Computed values

[HSE03] PbSn₂SSe₂ (space group P3m1): calculated gap between filled and empty levels = 0.099 eV
[GGA-PBEsol] vanadium monoselenide (VSe) (space group P6₃/mmc): net moment = 1.0 μB per atom
[DFT-LDA] cesium hexafluorosilicate (Cs₂SiF₆) (space group Fm3̄m): energy of formation = -3.4 eV per atom [measured: formation enthalpy -2801 kJ/mol (298 K)]
[r²SCAN] ZrNiGe2 (space group Pmn21), (100) surface, 7.8 Å film: density of states within about 0.2 eV of the Fermi level = 0.418 states/eV per atom
[DFT-LDA] TiBr3 (space group P-1): net moment = 0.2 μB per atom
[GGA-PBE] tetraindium tritelluride (In₄Te₃) (space group R3̄m), neutral antisite In on the Te sublattice (site 2 of 2), 28-atom supercell, Te-rich conditions (remark: doubtful: it includes the strain energy of another functional's geometry): defect formation energy = 1.7 eV
[PW91] MoP (space group P-6m2), (11-20) surface, 6.5 Å film: work function = 4.6 eV
[r²SCAN] MgSiN2 (space group R-3m), (11-20) surface, 4.2 Å film: surface energy = 2.9 J/m²
[WC] TaReSi₄(100) (space group C2/m), 7.9 Å thick (remark: doubtful: it includes the strain energy of another functional's geometry): surface energy = 2.4 J/m²
[DFT-LDA] PdPt₂Co₃O₆(010) (space group C2/m), 8.4 Å thick: density of states within about 0.2 eV of the Fermi level = 0.621 states/eV per atom, spin polarisation near the Fermi level = -26.47 %, largest spin moment on one atom = 1.448 μB
[DFT-LDA] molybdenum sulfide selenide (MoSeS) (space group C2/m) (remark: doubtful: it includes the strain energy of another functional's geometry): energy of formation = -0.9 eV per atom
[PBE+D3] BaSrBi (space group Imm2) (remark: doubtful: it includes the strain energy of another functional's geometry): energy of formation = -0.8 eV per atom
[DFT-LDA] wurtzite zinc selenide(101̄0) (space group P6₃mc), 7.0 Å thick (remark: doubtful: it includes the strain energy of another functional's geometry): surface energy = 0.5 J/m² [measured: ZnSe (F-43m): surface energy 0.6 J/m² ((110) face, fracture energy, fracture experiments)]
[GGA-PBEsol] CaCO (space group I4mm): density of states within about 0.2 eV of the Fermi level = 0.459 states/eV per atom, mean Fermi velocity = 4.606 10⁵ m/s
[WC] simple cubic germanium(111) (space group Pm3̄m), 4.6 Å thick: work function = 3.7 eV [measured: Ge (Fd-3m): work function 4.8 eV (single crystal, (111) face, 300 K, cleaved surface, photoelectric)]
[WC] AlBN₂ (space group P3m1): calculated smallest direct gap = 5.029 eV
[GGA-PBEsol] HfW₂NbO₈ (space group P2/m), neutral missing W atom, supercell of 24 atoms: density of states within about 0.4 eV of the Fermi level = 0.313 states/eV per atom
[DFT-LDA] TiTaSi₄(100) (space group Pmma), 3.6 Å thick: work function = 4.6 eV
[rev-vdW-DF2] W₂MoReSe₈ (space group Pmm2), P substituting for Se (site 1 of 4), sublattice concentration 1/16 (remark: doubtful: the cells may differ in a second way, such as a distortion that only some of them made, so their differences needn't come from the stated change): density of states within about 0.4 eV of the Fermi level = 0.282 states/eV per atom
[GGA-PBEsol] PbAl₂SnO₆ (space group R3), neutral missing Sn atom, relative to the pure elements, supercell of 40 atoms: defect formation energy = 4.9 eV
[HSE03] TlPbI3 (space group Cmcm), (110) surface, 13.1 Å film: ionization potential = 6.4 eV
[DFT-LDA] PbGeBr₂I₂ (space group P2/m): calculated smallest direct gap = 1.829 eV
[GGA-PBE] ordered In₁.₅Ga₀.₅O₃ (space group R3), neutral In self-interstitial, supercell of 40 atoms: largest shift of a host atom = 0.680 Å
[DFT-LDA] 2H-WSSe (space group P6₃mc), sheet, 3 ML (remark: doubtful): ionization potential = 4.1 eV